Calculated properties

- LiNb2O4 (space group Pnnm), (010) surface: r2SCAN meta-GGA ΔE_F* (r2SCAN) -0.431 eV
- MnAl<sub>2</sub>Si (space group No. 194), (10-10)-oriented surface: r2SCAN meta-GGA ΔE_F* (r2SCAN) -1.613 eV
- Zr<sub>5</sub>MnSb<sub>2</sub> (space group No. 140), (100)-oriented surface, slab: large: r2SCAN meta-GGA ΔE_F* (r2SCAN) -2.968 eV
- MgZr2Cu (space group P4/mmm), (001) surface, slab: large: r2SCAN meta-GGA ΔE_F* (r2SCAN) -2.893 eV